## AgBiNCl (R3m, #160), at 2 GPa
DFT (LDA) results
computed lowest direct bandgap: 1.298 eV